First-principles data

Crystal	Functional	Remark	Result
volume diffusion of titanium in copper	r²SCAN	this method missed its lab check	Ea (diffusion, incl. any defect formation) 1.87 eV
Sb diffusion along the Σ5 (210)[001] symmetric tilt grain boundary in fcc Ir	RPBE	the same calculation in r2SCAN missed its lab check	activation enthalpy of diffusion in the [001] direction, including any defect formation enthalpy 2.26 eV; activation enthalpy of diffusion in the [1-20] direction, including any defect formation enthalpy 2.56 eV; activation energy difference relative to bulk diffusion, along the easiest direction -1.25 eV; Ea,gb(min) − Ea,bulk + ΔE_seg -2.42 eV
volume diffusion of tantalum in rhodium	GGA-PBEsol	the same calculation in r2SCAN missed its lab check	Ea (diffusion, incl. any defect formation) 4.05 eV
In diffusing along the (11-22)[1-100] STGB of hcp Ru	RPBE	the same calculation in r2SCAN missed its lab check	activation enthalpy of diffusion in the [1-100] direction, including any defect formation enthalpy 3.81 eV; activation enthalpy of diffusion in the [11-2-3] direction, including any defect formation enthalpy 3.41 eV; activation energy difference relative to bulk diffusion, along the easiest direction -1.03 eV; Ea,gb(min) − Ea,bulk + ΔE_seg -1.59 eV
Si diffusion along the Σ13 (510)[001] symmetric tilt grain boundary in bcc Mo	GGA-PBEsol	the same calculation in r2SCAN missed its lab check; may depend on the cell's width	activation enthalpy of diffusion in the [1-50] direction, including any defect formation enthalpy 4.28 eV; activation energy difference relative to bulk diffusion, along the easiest direction -1.62 eV; Ea,gb(min) − Ea,bulk + ΔE_seg -2.54 eV
Si diffusion along the Σ11 (113)[1-10] symmetric tilt grain boundary in fcc Al	GGA-PBEsol	the same calculation in r2SCAN missed its lab check	activation enthalpy of diffusion in the [1-10] direction, including any defect formation enthalpy 0.96 eV; activation enthalpy of diffusion in the [33-2] direction, including any defect formation enthalpy 1.29 eV; activation energy difference relative to bulk diffusion, along the easiest direction -0.32 eV; Ea,gb(min) − Ea,bulk + ΔE_seg -0.43 eV
diffusion of C atoms along the Σ5 (310) symmetric tilt grain boundary ([001] tilt axis) in bcc W	RPBE	the same calculation in r2SCAN missed its lab check	activation enthalpy of diffusion in the [001] direction, including any defect formation enthalpy 1.79 eV; activation enthalpy of diffusion in the [1-30] direction, including any defect formation enthalpy 1.83 eV; activation energy difference relative to bulk diffusion, along the easiest direction 0.31 eV; Ea,gb(min) − Ea,bulk + ΔE_seg -2.28 eV